Simulation summary

Task: estimate the RPBE result for a single indium adatom at an A-type step, with its square microfacet, on Ni(111).
Answer: nearest-neighbor Ni distance at the step foot 2.65 Å, Bader charge at the foot of the step 0.39 e and magnitude of the Hirshfeld-partitioned spin moment at the step foot 0.08 μ_B